When a Zn atom (bonded to 5 O; 3.77 Å from the defect) at interstitial H (charge +1; as a hydroxyl; nearest metals Zn at 2.5 Å, Zn at 2.6 Å, Zn at 2.6 Å, In at 2.7 Å and In at 3.2 Å) in a-InGaZnO4 at a low density of 5.24 g/cm³ is calculated with LAK on r2SCAN geometries (remark: such values missed their lab check; a learned potential made the glass; includes a lasting rearrangement of the glass), the QCC C_Q for Zn-67 is 18.6 MHz.
When an oxygen divacancy in m-zirconium(IV) oxide (charge +1, spin 1/2, on the O site with 4 Zr at a mean 2.21 Å and the O site with 3 Zr at a mean 2.09 Å, about C1 symmetry, nucleus: Zr with 7 O at 2.05 to 2.28 Å, 6.3 Å from the atom with the most spin) is calculated with r2SCAN on HSE06 geometries (remark: hardly checked against measurements for such a metal; much of the isotropic part may be the PAW potential's error; the isotropic part is numerically unsure by about 3 MHz; the orbital term is left out, and may be large; the isotropic part lacks core polarization; in a test radical the isotropic part was over 25% off the all-electron value), the isotropic component of the ⁹¹Zr hyperfine tensor is -5.96 MHz.